## aqueous cleavage of the Ge-O bond of Ge(GeH3)3-OH (a cluster model of germanium) by water, 3 additional explicit water molecules, pure water, associative mechanism
PBE0-D3(BJ)/SMD//B3LYP-D4 results
remark: this method missed its lab check
maximum Gibbs energy rise from the reactants or any minimum to a later transition state at 25 °C: 107.8 kJ/mol
log10 of the per-bond transition state theory rate in s⁻¹ at 25 °C in pure H2O: -6.1

## baddeleyite-type HfO2, N-N pair (NO–NO), O sites: CN = 4 to Hf, d_avg = 2.20 Å, and CN = 4 to Hf, d_avg = 2.20 Å, M = 0 μB (q = 0), 1 μB (q = -1), metastable at q = 0
HISS + one-dimensional multiphonon theory with HSE06 coupling results
remark: one charge is never the lowest (negative U); a lower electronic state was found; the carrier changes its orbital on the way; from an extrapolated curve; other routes probably dominate; such values missed their lab check badly, and real capture can be far faster
direct multiphonon-emission cross section for conduction-band electron capture at room temperature, q = 0: 3.1e-19 cm²

## low quartz (SiO2), Cu-S pair (Cu_i–S_O), charge 0, spin 1/2, about C1 symmetry, nucleus: Si with 3 O at 1.63 to 1.66 Å, 1 Cu at 2.26 Å and 1 S at 2.42 Å, 2.26 Å from the atom with the most spin
PBEsol on HSE06 geometries results
remark: this charge is never the stable one; the isotropic part lacks core polarization
isotropic part of the ²⁹Si hyperfine tensor: -318 MHz
anisotropic part b of the silicon-29 hyperfine interaction (where A∥ = a + 2b): -16.6 MHz

## amorphous In-Ga-Zn oxide (In:Ga:Zn = 2:1:2), Zn atom (bonded to 4 O at 1.98 to 2.11 Å), defect-free, quenched sample 6
LAK on r2SCAN geometries results
remark: such values missed their lab check; a learned potential made the glass
⁶⁷Zn C_Q: 26.6 MHz

## C in Fd-3m, Sn on C's site next to interstitial C, charge +1, Cs symmetry, local vibrational mode: the 4th highest of 4 found about its light atoms, mostly of atoms other than the defect's C
DFT (r2SCAN) results
remark: the defect has a further local mode, which wasn't calculated
proportion of the vibrational mode's kinetic energy localised on one carbon atom 1.34 Å from the defect's carbon: 0.24
proportion of the vibrational mode's kinetic energy localised on one carbon atom 1.37 Å from the defect's carbon: 0.19
proportion of the vibrational mode's kinetic energy localised on one carbon atom 1.31 Å from the defect's carbon: 0.09
fraction of the mode's kinetic energy on a nearby C atom: 0.06
proportion of the vibrational mode's kinetic energy localised on the carbon of the defect: 0.02

## monoclinic InGaZnO4 (indium gallium zinc oxide) in P2/m, Li-Hf pair (LiZn–HfIn), Ga and Zn ordered in rows, charge +1, spin 1/2, on the In site with 6 O at a mean 2.19 Å, about C1 symmetry, nucleus: Hf with 7 O at 2.05 to 2.36 Å, part of the defect, 4.34 Å from the atom with the most spin
r2SCAN on HSE06 geometries results
remark: the isotropic part lacks core polarization
isotropic hyperfine coupling constant of ¹⁷⁷Hf: -1.69 MHz
¹⁷⁷Hf anisotropic hyperfine parameter b (A∥ = a + 2b): 0.12 MHz

## reaction of gaseous TiF4 with 12 SiH2I2(g) to give solid TiSi2, 6 SiI4(g), 4 SiH3F(g) and 6 H2(g)
r2SCAN+rVV10//rev-vdW-DF2 results
remark: this method missed its lab check, putting depositions too far uphill
electronic energy change of the reaction, ΔE: -0.39 eV
reaction free energy at 200 °C with each gas at 1 bar: -1.03 eV
reaction free energy at 300 °C with each gas at 1 bar: -1.14 eV
reaction free energy at 400 °C with each gas at 1 bar: -1.26 eV

## CH3OH* → CH2OH* + H* on Cp-precovered Mo(321) (2.4 Cp/nm²), cell cross-section 1.67 nm^2
optB88-vdW//rev-vdW-DF2 results
remark: not checked against measurements; the layer has a lower arrangement that the search missed
reaction energy relative to isolated adsorbed species, without coadsorbate interactions: -0.25 eV

## WS2 (tungsten sulfide), struck W lattice atom, 2H, struck atom bonded to 6 S, 150-atom supercell, T = 0 K, r2SCAN+rVV10 lattice, kick direction near 3° off [10-10], 65° from pointing at a bonded neighbour, straight-line path 1.4 Å from the W atom 2.8 Å in front, one run after a 35.7 eV kick
HSE06 on r2SCAN geometries results
remark: not checked against measurements
stored energy of the relaxed damage: 10.76 eV

## Ni_1 on Re(0001)
r2SCAN+rVV10 results
remark: this method missed its lab check on metal adatoms
adatom binding energy relative to the free atom (negative = bound): -4.253 eV

## bare Rh(111), ordered monolayer of the thiol C12H10S (R-SH → RS* + ½ H2, R = biphenyl-4-yl), 3.22 molecules per nm², 1 per cell
rev-vdW-DF2 results
average number of bonds formed with the substrate: 3 per molecule
bond length ⟨r(S_mol–Rh_surf)⟩: 2.52 Å

## m-ZrO2, Cr atom occupying a Zr lattice site (CrZr), charge 0, spin 1, about C1 symmetry, nucleus: O with 1 Cr at 1.79 Å and 2 Zr at 2.25 to 2.27 Å, 1.79 Å from the atom with the most spin
hybrid DFT (HSE06) results
Fermi contact hyperfine coupling a_iso of ¹⁷O: 6.57 MHz
uniaxial hyperfine constant b of the oxygen-17 nucleus (A∥ = a + 2b): -7.41 MHz
oxygen-17 quadrupole coupling constant (QCC): 3.47 MHz
asymmetry of the EFG tensor: 0.87
spin-up minus spin-down electron count in the atom's Voronoi cell: -0.061 electrons
integrated s spin density inside the atomic PAW sphere: -0.002 electrons

## gas-phase dissociation S(OEt)2⁻ → S(OEt) + OEt⁻
ωB97M-V//ωB97X-D3(BJ) results
remark: not checked against measurements
ΔE_diss(0 K): 1.17 eV

## bond scission in SiH2Cl2* yielding SiH2Cl* + Cl* on Si-terminated Mo3Si(110) after adsorption of an additional 8.9 Si atoms nm⁻², cell cross-section 1.35 nm^2
harmonic transition-state theory on RPBE//rev-vdW-DF2 results
remark: the reactant is unbound in this method, so this means little
200 °C forward rate constant, log10(k/s⁻¹): 4.1
300 °C forward rate constant, log10(k/s⁻¹): 5.4
400 °C forward rate constant, log10(k/s⁻¹): 6.4

## interstitial H near the interface of SiO2 on Si(110), 3.0 Å into the amorphous SiO2 from interface 2, bonded to 1 O at charge +1, bonded to 1 Si at charge -1
DFT (r2SCAN) results
remark: one site in one model; one charge is only metastable; its rebonding leaves an atom further out short of a bond; the H stays a proton, with its electrons on the stack's own atoms; its depth differs with its charge; the same calculation in HSE06 missed its lab check
0/-1 CTL with respect to the VBM of Si: 0.84 eV

## CdTe (cadmium telluride), vacancy-vacancy pair (VCd–VCd), lowest-energy configuration for each charge state
hybrid DFT (HSE06) results
remark: not checked against measurements
lowest eigenvalue of the elastic dipole tensor in charge state -2, with the Fermi level at the VBM (positive for lattice expansion): -11.5 eV
second-largest principal value of the elastic dipole tensor Pij at q = -2 with the Fermi level at the valence band edge (positive sign for expansion): -7.7 eV
largest elastic dipole eigenvalue at charge -2, Fermi energy at the valence-band maximum (positive if the lattice expands): -6.5 eV